First-principles data

SrS2 (C2/c, #15), (010) face, t_film = 4.5 Å
functional: GGA-PBEsol
electron affinity: 3.46 eV

MgZn2S2Te (Imm2, #44), (010) face, t_film = 10.2 Å
functional: HSE
electron affinity: 3.44 eV

Sr2AlGeP (P21/m, #11), (010) face, t_film = 12.7 Å
functional: r²SCAN
electron affinity: 2.85 eV

Gd2O3, slab model of the (11-20) surface, roughly 7 angstroms thick
functional: HISS
electron affinity: 1.17 eV

In2F3 (C2/m, #12), (010) face, t_film = 8.6 Å
functional: AM05
electron affinity: 3.80 eV

Mg4MnSTe4 (I-4), (100) surface, 4.9 Å film
functional: GGA-PBEsol
electron affinity: 4.19 eV

KNaGdTaO5 (P4/nmm), (100) surface, 8.5 Å film
functional: HSE
electron affinity: 0.93 eV

MgCd2Zn2Se5 (R3m, #160), (11-20) face, t_film = 6.2 Å
functional: GGA-PBEsol
electron affinity: 3.90 eV

Tl2HgSe2 (Pbam, #55), (010) face, t_film = 11.4 Å
functional: HSE
electron affinity: 3.63 eV

CaO4Cl2 (Ccce), sheet, 2 layers
functional: r2SCAN+D4
electron affinity: 1.47 eV

In3GaSe4 (Cm, #8), atomically thin sheet, layer count 2
functional: r2SCAN+D3(BJ)
remark: doubtful
electron affinity: 4.24 eV

ScBiSe3 (P21/m, #11), (010) face, t_film = 7.9 Å
functional: HSE
electron affinity: 3.96 eV

K2HgTe2 (C2/m, #12), (010) face, t_film = 14.1 Å
functional: HISS
electron affinity: 2.67 eV

MgSnGe2O6 (C2/c, #15), (001) face, t_film = 5.4 Å
functional: HSE
electron affinity: 2.39 eV

InGeBr3 (R-3, #148), (10-11) face, t_film = 12.2 Å
functional: GGA-PBEsol
electron affinity: 3.53 eV

corundum-type V2O3, (11-20) face, t_film = 4.8 Å
functional: HISS
remark: doubtful
electron affinity: 3.85 eV